According to PBEsol with the coupling to phonons, CoCu₂Be₂ (space group I4/mmm) has a Sommerfeld coefficient of 3.12 mJ/(mol K²).
According to PBEsol with the coupling to phonons, LiBaSrPt₃ (space group R3m) has a Sommerfeld coefficient of 13.05 mJ/(mol K²).
According to PBEsol with the coupling to phonons, SrPtGe₂As (space group I4mm) has a Sommerfeld coefficient of 3.18 mJ/(mol K²).
According to PBEsol with the coupling to phonons, NdSbTe (space group P4/nmm) has a Sommerfeld coefficient of 2.32 mJ/(mol K²).